| Crystal | Case | Functional | Remark | Result |
|---|---|---|---|---|
| a 3-atom Sn cluster on α-cristobalite SiO2(101) with 2.4 OSiMe3 and 2.4 OH per nm² | lowest flat-lying form | r2SCAN+rVV10 | may include a change of the surface itself; the flat form isn't level | min. d(Sn–Sn), intracluster 2.83 Å; d_min(H_surf) 3.37 Å; overall charge state of the cluster from Bader charge analysis 0.07 e; Σm_Hirshfeld over the cluster atoms (spin only) 1.8 μ_B; adhesion energy relative to the free cluster frozen in its supported geometry (positive = bound) 0.27 eV |
| a 6-atom Sn cluster on monolayer 1T-SnS2 | lowest flat-lying form | r2SCAN+rVV10 | - | min. d(Sn–Sn), intracluster 3.05 Å; d_min(S_surf) 2.54 Å; overall charge state of the cluster from Bader charge analysis 3.14 e; Σm_Hirshfeld over the cluster atoms (spin only) 0.0 μ_B; adhesion energy relative to the free cluster frozen in its supported geometry (positive = bound) 4.32 eV |